[r2SCAN meta-GGA] Fe5IrSi2 (P-4m2): interband ε2 (0.5 eV) = 57, interband ε2 (0.75 eV) = 23, interband ε2 (1 eV) = 19, interband ε2 (1.25 eV) = 20, interband ε2 (1.5 eV) = 20, interband ε2 (2 eV) = 25